Computed values

InGaZnO4 in a low-density amorphous state at 4.75 g/cm³, Zn atom (neighbours O at 1.96, 1.96 and 2.15 Å; H at 1.73 Å; nearest metal Zn at 2.63 Å; 1.73 Å from the defect) at an O vacancy holding one H (charge +1; as H on metal; the missing O was bonded to 2 In and 1 Ga; nearest metals Ga at 1.9 Å, In at 2.4 Å, In at 2.9 Å, Zn at 3.3 Å and Zn at 4.0 Å) / HSE06 on r²SCAN geometries (remark: such values missed their lab check; a learned potential made the glass) / nuclear quadrupole coupling constant C_Q of ⁶⁷Zn: 21.0 MHz / electric-field-gradient (EFG) asymmetry η: 0.75
α-quartz SiO2 (space group P3221, #154), (C_Si–N_O) defect complex, charge 0, spin 1/2, about C1 symmetry, nucleus: O with 2 Si at 1.61 Å, 2.74 Å from the atom with the most spin / HSE / p-projected spin magnetization within the atom's PAW sphere: 0.023 electrons